GGA-PBE predicts that ordered W<sub>0.5</sub>Mo<sub>1.5</sub>NiPt [Pmm2] (in the unit cell of WMo<sub>3</sub>Ir<sub>2</sub>Pt<sub>2</sub>) has a calculated band-gap energy of 0.00 eV.
As measured, Al2O3 (α, R-3c) has a band gap of 8.8 eV (300 K). PBE0 predicts that Al<sub>2</sub>O<sub>3</sub> (aluminum(III) oxide) [R-3] has a calculated band-gap energy of 8.50 eV.
RPBE gives LaCuO2 [P3m1] a calculated band-gap energy of 0.00 eV.
optB88-vdW predicts that Sr<sub>2</sub>NBr (strontium nitride bromide) [R-3m] (in the unit cell of Sr<sub>2</sub>NCl) has a calculated band-gap energy of 1.93 eV.
HSE06 hybrid DFT gives CdHfIn<sub>2</sub>O<sub>6</sub> [P-6m2] a calculated band-gap energy of 0.00 eV.
HSE06 hybrid DFT predicts that CoCr<sub>4</sub>MgO<sub>8</sub> [F-43m] (remark: not the ground state) has a calculated band-gap energy of 4.17 eV.
HSE06@PBE gives CsSrCl<sub>3</sub> (cesium strontium chloride) [Cm] a calculated band-gap energy of 6.41 eV.
GW (G0W0 from LDA) gives AlAs<sub>2</sub>Ga<sub>2</sub>P [P3m1] (uniaxial strain ε = +2.4% along [0001]) a calculated band-gap energy of 1.00 eV.
PBE+D3(BJ) gives ordered Si<sub>2.5</sub>Ge<sub>0.5</sub>Sb<sub>4</sub> [Pm] a calculated band-gap energy of 0.00 eV.
Experiment gives unstrained VC0.5 (alloy, orthorhombic, Pbcn) a band gap of 0 eV (a metal, no gap). GGA-PBEsol gives CV<sub>2</sub> [P-3m1] (+1.5% (0001) biaxial strain) a calculated band-gap energy of 0.00 eV.
HSE06@PBE predicts that ordered BaHg<sub>0.5</sub>Zn<sub>0.5</sub>O<sub>2</sub> [P2] has a calculated band-gap energy of 2.90 eV.
Experiment gives unstrained WO3 (phase not stated) a band gap of 2.7 eV (indirect, approximate). GW (G0W0 from PBE) gives WO<sub>3</sub> (tungstia) [Pm-3m] ((001) in-plane biaxial strain of +1%, no out-of-plane cell relaxation) a calculated band-gap energy of 0.98 eV.
PW91 predicts that ordered WHfS<sub>2.5</sub>Se<sub>1.5</sub> [P3m1] (in the unit cell of W<sub>2</sub>Mo<sub>2</sub>S<sub>5</sub>Se<sub>3</sub>) has a calculated band-gap energy of 0.00 eV.
HSEsol predicts that ordered Sn<sub>0.2</sub>Si<sub>0.8</sub>C [I-4m2] (at 15 GPa) has a calculated band-gap energy of 1.89 eV.
Experiment gives BiNbO4 (phase not stated) a band gap of 2.6 eV. mBJ predicts that BiNbO4 [Cmmm] has a calculated band-gap energy of 1.98 eV.
PBEsol+D3 predicts that ClPZn<sub>2</sub> [P3m1] (-0.75% (0001) biaxial strain) has a calculated band-gap energy of 0.00 eV.
GW (G0W0 from PBE) gives BIn<sub>2</sub>N<sub>4</sub>Sc [P3m1] a calculated band-gap energy of 1.27 eV.
PBE+D3 predicts that Ag2CuIn [Pmn21] has a calculated band-gap energy of 0.00 eV.
HSE06 hybrid DFT predicts that CaO<sub>2</sub>Zn [R-3m] has a calculated band-gap energy of 3.93 eV.
GGA-PBEsol predicts that ordered Mo<sub>0.5</sub>W<sub>0.5</sub>O<sub>3</sub> [Amm2] (remark: doubtful) has a calculated band-gap energy of 1.33 eV.
HSEsol predicts that GaAl5P3As3 [P3m1] has a calculated band-gap energy of 1.91 eV.
GGA-PBEsol predicts that ordered In<sub>0.5</sub>GaAl<sub>0.5</sub>O<sub>3</sub> [R3] has a calculated band-gap energy of 2.34 eV.
When SiO2 (phase not stated) is measured, the band gap is 9.0 eV (indirect). GW (G0W0 from PBE) predicts that fluorite-type silicon(IV) oxide has a calculated band-gap energy of 3.60 eV.
HSE06 hybrid DFT predicts that AlTaO4 [P-4m2] (at 4.5 GPa) has a calculated band-gap energy of 4.62 eV.
r2SCAN meta-GGA gives ordered In<sub>0.5</sub>Ga<sub>0.5</sub>AlO<sub>3</sub> [Cm] (+3% (100) biaxial strain) a calculated band-gap energy of 2.90 eV.
GGA-PBEsol predicts that Al<sub>2</sub>C<sub>2</sub>Cr<sub>3</sub>Ti [P3m1] (uniaxial strain ε = -2.4% along [11-20]) has a calculated band-gap energy of 0.00 eV.
r2SCAN+rVV10 predicts that Pt<sub>2</sub>S<sub>6</sub>Ta [C2/m] (in the unit cell of TaPt<sub>2</sub>Se<sub>6</sub>) has a calculated band-gap energy of 0.00 eV.
PBE+D3(BJ) gives O<sub>6</sub>Si<sub>2</sub>Sn [C222] ((001) in-plane biaxial strain of +4.5%, no out-of-plane cell relaxation) a calculated band-gap energy of 2.86 eV.
GGA-PBE predicts that N<sub>2</sub>TiW [P-6m2] (at 2 GPa) has a calculated band-gap energy of 0.00 eV.
GGA-PBE predicts that CaIr<sub>6</sub>Si<sub>4</sub>Zr [P6/mmm] (at 3 GPa) has a calculated band-gap energy of 0.00 eV.
GGA-PBEsol predicts that B<sub>2</sub>InSbSc<sub>6</sub> [P4/mmm] has a calculated band-gap energy of 0.00 eV.
PBE0@PBE predicts that KH2PO3S [Cm] (+0.5% biaxial strain in the (010) plane) has a calculated band-gap energy of 6.74 eV.